Calculated properties

Compound & System & Theory & Remark & Harmonic wavenumber [cm-1] \\
\hline
α-cristobalite SiO2(101) surface with 4.9 single silanol groups per nm² & loss peak (mostly the umbrella of CH3 bonded to Si) in the infrared difference spectrum (after less before, reacting groups only, field normal to the surface, 20 cm-1 line width) of the step O-SiMe3* + SiH2(NEt2)2 → O-SiH2(NEt2)* + SiMe3(NEt2) (earlier: SiMe3(NMe2) binds at O-H and loses NMe2 as HNMe2), 1.6 nm² per periodic cell & r2SCAN+rVV10 & such values missed their lab check in r2SCAN+rVV10; the product may have lower forms & 1274 \\